Simulation summary

Calculations on an In atom (bonded to 6 O at 2.14 to 2.43 Å) in amorphous In-Ga-Zn oxide (In:Ga:Zn = 10:1:1) (defect-free, quenched sample 2) with HSE06 on r²SCAN geometries (remark: such values missed their lab check, which had only other elements; a learned potential made the glass; the sign means little, as η is near 1) yield a C_Q(¹¹⁵In) of 196 MHz.
Calculations on one Ar atom in amorphous HfO2 (at one cell's bottleneck, in a ring of 4 Hf and 4 O atoms, centred 2.03 Å from the nearest atom of the undisturbed glass, closest contact Ar to O 2.41 Å) with r²SCAN+rVV10 (remark: a learned potential made the glass; bonds of the glass change; a lower path may be missing) yield a hopping distance for the barrier crossing of 2.8 Å, a largest net atomic displacement in the glass network on barrier crossing of 0.5 Å, a ΔE‡ for that one hop from the shallower to the deeper site (coarser settings) of 0.45 eV and a single-hop migration barrier from the deeper site (coarser settings) of 1.30 eV.
Calculations on a Zn atom (bonded to 3 O; to 4 O without the defect; 2.58 Å from the defect) at an O vacancy (charge 0; the missing O was bonded to 1 In, 1 Ga and 2 Zn; nearest metals Ga at 1.7 Å, In at 1.8 Å, Zn at 2.5 Å, Zn at 2.6 Å and Ga at 3.4 Å) in a-InGaZnO4 (cooling rate 270 K/ps) with r²SCAN (remark: such values missed their lab check; a learned potential made the glass) yield an electric quadrupole interaction constant C_Q(⁶⁷Zn) of 58.1 MHz and an electric-field-gradient (EFG) asymmetry η of 0.26.
Calculations on the gas-phase reaction AlH3(SMe2) → AlH3 + Me2S with ωB97M-V//PBE0-D3(BJ) (remark: this method missed its lab check) yield a bond dissociation energy at 298 K (as an enthalpy) of 88.1 kJ mol⁻¹, a reaction Gibbs energy, Δ_rG, at T = 298 K and p = 1 bar of 48 kJ mol⁻¹, a reaction Gibbs energy, Δ_rG, at T = 500 K and p = 1 bar of 21 kJ mol⁻¹ and a reaction Gibbs energy, Δ_rG, at T = 700 K and p = 1 bar of -5 kJ mol⁻¹.
Calculations on H at an interstitial site in AlSb (aluminum antimonide) (charge state -1) with PBEsol (partly with r²SCAN force constants) + T-matrix (remark: not checked against measurements; the defect's scattering is probably a little low; a weak resonance can come from the cell's size) yield a phonon-scattering resonance frequency f_res of 2.8 THz.
With r²SCAN, we obtain for a Ga atom (bonded to 4 O at 1.83 to 1.90 Å) in In-Ga-Zn oxide (amorphous, 1:1:2 metal atomic ratio) (undefected host, quenched structure no. 1) (remark: such values missed their lab check; a learned potential made the glass; the sign means little, as η is near 1) a ⁷¹Ga C_Q of 15.6 MHz and an electric-field-gradient (EFG) asymmetry η of 0.94.
Calculations on gaseous GeF2⁻ (doublet, anion of: difluorogermylene) with ωB97X-D3(BJ) yield a harmonic normal-mode frequency no. 1 of 3 counted from the lowest of 226 cm-1, a harmonic normal-mode frequency no. 2 of 3 counted from the lowest of 518 cm-1 and a harmonic normal-mode frequency no. 3 of 3 counted from the lowest of 547 cm-1.
Calculations on a Si dangling bond (backed by three N) near the interface of Si3N4 on the polar faces of GaN (5.1 Å into the amorphous Si3N4 from interface 2, the N face, (000-1), of GaN against Si3N4, total charge 0, reaction: Si• + HF → Si-F + H) with r²SCAN (remark: one path at one site in one model; the start was held apart, and is no minimum; a higher saddle may be missing; more than one step, with one saddle converged; the path dips below its start; not checked against measurements) yield a forward reaction barrier of 0.19 eV.
Calculations on the gas-phase dissociative ionization e⁻ + AlCl2(OPh) → AlCl2 + OPh⁺ + 2 e⁻ with B2GP-PLYP-D3(BJ)//ωB97X-D3(BJ) (remark: not checked against measurements) yield a thermodynamic threshold energy at 0 K of 12.68 eV.
Calculations on a pseudomorphic Ru film on the bare MgO(100) surface with r²SCAN+rVV10 (remark: this method missed its lab check on wetting) yield a formation energy per atom of monolayer 1 relative to the unstrained bulk metal (negative = wetting) of 3.12 eV, an incremental formation energy per atom of layer 2 vs. unstrained bulk metal of -0.38 eV, an incremental formation energy per atom of layer 3 vs. unstrained bulk metal of 0.81 eV, a γ(1 ML/substrate) − γ(bare substrate), with μ_metal = E_bulk of 5.68 J/m^2 and a monolayer binding energy per adatom, relative to atoms in vacuum, for the first ML (> 0 if bound) of 3.55 eV.
With ωB97M-V//ωB97X-D3(BJ), we obtain for the gas-phase dissociation BMe(OH2) → BMe + H2O (remark: not checked against measurements) a BDE(0 K) of 0.18 eV.
With LAK, we obtain for Sc3RuC4 [C2/m, no. 12] (structure optimized with r2SCAN, axes chosen so that a > c > b) an average carrier speed at the Fermi level of 4.24 ×10⁵ m/s.
Calculations on Fe on Ga's site in zinc-blende GaAs [F-43m] (neutral, 5 unpaired electrons) with HSE06 (partly with r²SCAN force constants) + T-matrix and Boltzmann transport (remark: the same calculation in r2SCAN missed its lab check; leaves out scattering by the defect's spin or reorientation; the change in the bonds probably reaches beyond the atoms calculated) yield a k_L (300 K, defect conc. 1e17 cm⁻³) of 46.2 W m⁻¹ K⁻¹, a κ_lat(300 K) at a defect concentration of 1×10¹⁸ cm⁻³ of 46.1 W m⁻¹ K⁻¹, a κ_L at 300 K with 1 × 10¹⁹ defects/cm³ of 45.0 W m⁻¹ K⁻¹, a lattice thermal conductivity at 300 K for a defect concentration of 1 × 10²⁰ cm⁻³ of 37.5 W m⁻¹ K⁻¹ and a κ_L at 300 K with 1 × 10²¹ defects/cm³ of 19.2 W m⁻¹ K⁻¹.
With a collision-limit estimate on ωB97M(2)//PBE0-D3(BJ), we obtain for the gas-phase reaction SnH3Ph → SnH3 + Ph (remark: not checked against measurements) a log₁₀ of the upper-bound high-pressure-limit rate coefficient in s⁻¹ at 200 °C of -18.9, a log₁₀ of the upper-bound high-pressure-limit rate coefficient in s⁻¹ at 300 °C of -12.6 and a log₁₀ of the upper-bound high-pressure-limit rate coefficient in s⁻¹ at 400 °C of -8.1.
Calculations on the H2O/α-MoO3(010) adsorption system, bare surface (0.77 intact molecules per nm²) with r²SCAN+rVV10 yield an adsorption energy, defined as E(adsorbate/surface) − E(surface) − E(free adsorbate) of -0.37 eV.
Calculations on Ag on Ta's site in amorphous Ta4N5 (mean over sites) with r²SCAN (remark: not checked against measurements; a learned potential made the glass; only 1 site gave a value; sites were chosen for an easy hop of the host's atom) yield a vacancy-mediated migration barrier into an adjacent Ta vacancy of 1.34 eV.
With optB88-vdW//rev-vdW-DF2, we obtain for cyclo[CCHCHCHCH] adsorbed on Al/Ni-terminated NiAl(110) (remark: the same calculation in rev-vdW-DF2 missed its lab check) a ΔE_form (ref. CH4(g) and H2(g)) of 6.01 eV.
Calculations on the aqueous cleavage of the Ga-O bond of Ga(OH)2(H2O)-OIn(OH)2(H2O) (a cluster model of an oxide of In, Ga, Zn or Sn, such as IGZO or ITO) by oxalic acid (3 additional explicit H₂O, etchant at 1 mol L⁻¹, path starting with binding of the new group at the metal center) with ωB97M-V/C-PCM//B3LYP-D4 (remark: this method missed its lab check; the metal has fewer neighbors than in many solids, so may react far more easily than its film; the metal may hold too few waters; ωB97M-V's barriers on metals are below measured ones; forms with a further bridge, which can be much lower, were left out) yield an overall free-energy barrier ΔG‡ (25 °C, largest climb from the reactants or any earlier minimum) of 50.2 kJ mol⁻¹ and a log10(k_Eyring/s⁻¹) per bond at 25 °C with 1 mol/L etchant of 4.0.
Calculations on the intermediate in the aqueous cleavage of the Ge-O bond of GeH2(SiH3)-OH (a cluster model of SiGe) by H2O2 (keeping its O-O bond) (3 further explicit waters, etchant at 1 mol/L, associative path; at this point: adduct) with B3LYP-D4/C-PCM yield a r(Ge–O_leaving) of 2.006 Å.
With r²SCAN+rVV10//rev-vdW-DF2, we obtain for surface-bound C6H6 on the Si-terminated (112) plane of tetragonal-phase WSi2 (lateral cell area: 1.66 nm²) (remark: not checked against measurements) an integral adsorption energy per adsorbate at 0.6 nm⁻² (negative if bound) of -1.14 eV, an integral adsorption energy per adsorbate at 1.2 nm⁻² (negative if bound) of -1.08 eV, an integral adsorption energy per adsorbate at 1.8 nm⁻² (negative if bound) of -0.97 eV and an integral adsorption energy per adsorbate at 2.4 nm⁻² (negative if bound) of -0.88 eV.
With rev-vdW-DF2, we obtain for the reaction CH2CC* + O* → CHCC* + OH* on Ni(111) a transition-state C–H bond length for the bond being broken of 1.55 Å, a H···O distance in the TS geometry (bond making) of 1.15 Å, a rigid-slab imaginary frequency at the first-order saddle point, given as a positive number of 1189 cm-1, a net adsorbate charge at the transition state from Bader analysis of -1.35 e and a ZPE(TS) − ZPE(reactant state) of -0.18 eV.
With r²SCAN + T-matrix and Boltzmann transport, we obtain for Mo at an interstitial site in Si (silicon) (charge state q = 0) (remark: this method missed its lab check) a k_L (300 K, defect conc. 1e17 cm⁻³) of 164 W m⁻¹ K⁻¹, a κ_lat(300 K) at a defect concentration of 1×10¹⁸ cm⁻³ of 161 W m⁻¹ K⁻¹, a κ_L at 300 K with 1 × 10¹⁹ defects/cm³ of 134 W m⁻¹ K⁻¹ and a lattice thermal conductivity at 300 K for a defect concentration of 1 × 10²⁰ cm⁻³ of 68.6 W m⁻¹ K⁻¹.
Calculations on N on C's site next to a vacancy of Si in 4H-SiC [P63mc] (4H polytype, charge -2, spin 1/2, on the hexagonal site of C and the quasi-cubic site of Si, about C1 symmetry, nucleus: N with 3 Si at 1.76 to 1.77 Å, part of the defect, 3.49 Å from the atom with the most spin) with HSE06 yield a principal component of A(¹⁴N) with the smallest absolute value of -0.35 MHz, a nitrogen-14 hyperfine interaction tensor eigenvalue with the middle absolute value of -0.35 MHz, a largest-magnitude principal component of the nitrogen-14 hyperfine interaction of 0.95 MHz and a core-polarization contribution to the ¹⁴N isotropic hyperfine coupling constant of -0.31 MHz.
Calculations on the gas-phase reaction Ta(SiCl3)Cl4 → TaCl4 + SiCl3 with ωB97M(2)//PBE0-D3(BJ) (remark: not checked against measurements) yield a bond dissociation energy at 298 K (as an enthalpy) of 196.9 kJ mol⁻¹.